Computed values

- NiGeTe (P2_13, No. 198): DFT-r2SCAN formation energy -0.1 eV/atom
- MgBeF4 (P3_121, No. 152): r²SCAN+rVV10 formation energy -3.6 eV/atom
- Pd2OsTe6 (P-31m, No. 162): r²SCAN+rVV10 formation energy -0.2 eV/atom
- La15MoO16Se4S8 (Pmm2, No. 25): r²SCANh formation energy -3.0 eV/atom